Simulation summary

According to r2SCAN+U, YMnTeO6 (C2/c) (T = 300 K) has a phonon thermal conductivity in the a direction inside one 100 nm grain of 5.9 W/m-K, a lattice thermal conductivity κL of an individual 100 nm crystallite along the b axis of 5.7 W/m-K and an intragrain lattice thermal conductivity along c for a grain size of 100 nm of 4.6 W/m-K.
According to r2SCAN+rVV10, Ba6Te2Se3S (C2/m) (T = 300 K) has a phonon thermal conductivity in the a direction inside one 100 nm grain of 1.8 W/m-K, a lattice thermal conductivity κL of an individual 100 nm crystallite along the b axis of 2.2 W/m-K and an intragrain lattice thermal conductivity along c for a grain size of 100 nm of 2.1 W/m-K.
At the r2SCAN+rVV10 level, germanium disulfide (Ibam) (T = 300 K) shows a phonon thermal conductivity in the a direction inside one 100 nm grain of 0.71 W/m-K, a lattice thermal conductivity κL of an individual 100 nm crystallite along the b axis of 0.95 W/m-K and an intragrain lattice thermal conductivity along c for a grain size of 100 nm of 14 W/m-K.
At the r2SCAN+rVV10 level, MnP2S6 (C2) (T = 600 K) shows a phonon thermal conductivity in the a direction inside one 100 nm grain of 4.6 W/m-K, a lattice thermal conductivity κL of an individual 100 nm crystallite along the b axis of 4.5 W/m-K and an intragrain lattice thermal conductivity along c for a grain size of 100 nm of 1.1 W/m-K.
At the r2SCAN+U level, FeNbO3F (P21/m) (at 300 K) shows a phonon thermal conductivity in the a direction inside one 100 nm grain of 1.9 W/m-K, a lattice thermal conductivity κL of an individual 100 nm crystallite along the b axis of 2.7 W/m-K and an intragrain lattice thermal conductivity along c for a grain size of 100 nm of 2.6 W/m-K.
At the r2SCAN level, α-IrSn4 (T = 300 K) (remark: metallic, and in good metals electrons carry most of the heat; the lattice part leaves out scattering by electrons, so may be too high) shows a phonon thermal conductivity in the a direction inside one 100 nm grain of 1.6 W/m-K, a lattice thermal conductivity κL of an individual 100 nm crystallite along the b axis of 1.6 W/m-K and an intragrain lattice thermal conductivity along c for a grain size of 100 nm of 1.9 W/m-K.
According to r2SCAN, BaPtO3 (P63mc) (at 300 K) has a phonon thermal conductivity in the a direction inside one 100 nm grain of 1.7 W/m-K, a lattice thermal conductivity κL of an individual 100 nm crystallite along the b axis of 1.7 W/m-K and an intragrain lattice thermal conductivity along c for a grain size of 100 nm of 21 W/m-K.
According to r2SCAN+U, MnTe2O5 (Pbcn) (T = 300 K) has a phonon thermal conductivity in the a direction inside one 100 nm grain of 1.7 W/m-K, a lattice thermal conductivity κL of an individual 100 nm crystallite along the b axis of 1.3 W/m-K and an intragrain lattice thermal conductivity along c for a grain size of 100 nm of 1.5 W/m-K.
At the r2SCAN level, MgRuSbO6 (P42nm) (T = 600 K) shows a phonon thermal conductivity in the a direction inside one 100 nm grain of 6.1 W/m-K, a lattice thermal conductivity κL of an individual 100 nm crystallite along the b axis of 6.1 W/m-K and an intragrain lattice thermal conductivity along c for a grain size of 100 nm of 6.3 W/m-K.
According to r2SCAN, Ti3Si (P42/n) (T = 600 K) (remark: metallic, and in good metals electrons carry most of the heat; the lattice part leaves out scattering by electrons, so may be too high) has a phonon thermal conductivity in the a direction inside one 100 nm grain of 2.7 W/m-K, a lattice thermal conductivity κL of an individual 100 nm crystallite along the b axis of 2.7 W/m-K and an intragrain lattice thermal conductivity along c for a grain size of 100 nm of 3.8 W/m-K.
According to r2SCAN+U, MgCoSnO4 (Imma) (at 300 K) has a phonon thermal conductivity in the a direction inside one 100 nm grain of 8.2 W/m-K, a lattice thermal conductivity κL of an individual 100 nm crystallite along the b axis of 11 W/m-K and an intragrain lattice thermal conductivity along c for a grain size of 100 nm of 7.8 W/m-K.
At the r2SCAN+rVV10 level, BaGdCuTe3 (Cmcm) (T = 300 K) shows a phonon thermal conductivity in the a direction inside one 100 nm grain of 1.9 W/m-K, a lattice thermal conductivity κL of an individual 100 nm crystallite along the b axis of 0.65 W/m-K and an intragrain lattice thermal conductivity along c for a grain size of 100 nm of 1.1 W/m-K.